First-principles data

crystal & space group & case & theory & remark & result \\
\hline
Ta$_2$Co$_3$Si & #194 & - & r²SCAN+SOC & - & D(E) averaged from about 0.4 eV below to about 0.4 eV above E$_F$ 0.926 states/eV per atom \\
Ba4Zn2In & R-3m & (10-11) surface, 9.8 Å film & vdW-DF & - & computed band gap 0.00 eV \\
Cu$_2$HgGeS$_2$Te$_2$ & #42 & (110) surface, 8.7 Å thick film & PBEsol & doubtful: the cells may differ in a second way, such as a distortion that only some of them made, so their differences needn't come from the stated change & electron affinity χ 4.71 eV \\
WMoS$_3$Se & #164 & arsenic incorporated on the selenium sublattice, 1 out of 6 & rVV10 & doubtful & net spin magnetisation per cell 0.337 μ_B; maximum spin magnetic moment on a single atom 0.057 μ_B \\
Hf$_2$Co$_2$Zn & #71 & (010) surface, 10.3 Å thick film & HSE06 & - & work function Φ 3.83 eV \\
MgCdI$_4$ & #166 & indium incorporated on the cadmium sublattice, 1 out of 4 & LDA & doubtful: the moment doesn't fit the electron count, so bands are partly filled on this k-mesh & net spin magnetisation per cell 0.555 μ_B; maximum spin magnetic moment on a single atom 0.156 μ_B \\
SrAg$_5$Se$_4$ & #71 & - & r²SCAN & - & unit-cell edge length a 4.242 Å; lattice parameter b 7.865 Å; c 14.48 Å; crystallographic density D$_x$ 6.481 g/cm³; mean nearest-neighbour (NN) spacing 2.710 Å; minimum distance between any two atoms 2.653 Å \\
Sc$_2$Al$_3$Ge$_2$ & - & (100) film, thickness: approx. 10 Å, indexing: ordered cell, substitution: Ga for outermost Al & LDA & - & work function Φ 4.23 eV \\
Ga$_4$P$_3$Sb & #38 & - & DD-RSH-CAM+SOC & - & computed largest energy gap near the Fermi level 0.698 eV; computed E$_{LUMO}$ − E$_{HOMO}$ 0.698 eV \\
YNiSn & #157 & neutral tin-on-nickel antisite (next to 6 Sn and 3 Y), cell size N$_{atoms}$ = 27 & PBEsol & - & D(E) averaged from about 0.4 eV below to about 0.4 eV above E$_F$ 0.413 states/eV per atom \\
SbAsO3 & P21/c & sheet, 3 layers & HSE06+D3 & - & computed smallest valence-to-conduction band gap at the same k-point 4.905 eV \\
Fe$_{11}$CoB$_4$ & #6 & - & r²SCAN & - & mean bond length at the Fe site for 2-fold coordination 2.112 Å; mean bond length at the Co site for 2-fold coordination 2.117 Å \\
Ca3SbBr3 & Pm-3m & Sn substituting for Sb, 1 in 4 & MACE-MPA-0 (machine-learned potential) & - & substitutional energy 1.62 eV \\
NiAu$_3$ & #123 & silver incorporated on the gold sublattice (next to 12 Au), 1 out of 24 & vdW-DF-C09 & - & D(E) averaged from about 0.4 eV below to about 0.4 eV above E$_F$ 0.935 states/eV per atom \\
MgTeMoO$_6$ & #18 & sheet, 2 layers thick & EV93 & - & electron affinity χ 4.25 eV \\
Hf$_3$SnO$_8$ & #3 & - & HSE06 & - & computed largest energy gap near the Fermi level 5.506 eV; computed E$_{LUMO}$ − E$_{HOMO}$ 5.506 eV \\